First-principles data

According to r2SCAN, a (100) slab of Ba<sub>3</sub>IrO<sub>7</sub> (space group P4/mbm) (3.9 Å slab) has a density of states within about 0.2 eV of the Fermi level of 0.374 states/eV per atom and a spin polarisation near the Fermi level of 95.89 %.

At the PBEsol level, a substitutional calcium impurity at the magnesium site in SrMgTiPt<sub>2</sub> (space group I-4m2) (1 out of 5) shows a substitution energy of 0.6 eV.

At the RPA@r2SCAN level, TiGeO<sub>4</sub> (space group I4<sub>1</sub>/a) shows a formation energy of -2.4 eV per atom.

At the r2SCAN level, Lu substituting for Nb (12-fold site) in Nb5Se4 (space group I4/m) (1 in 15) shows a substitution energy of 0.2 eV.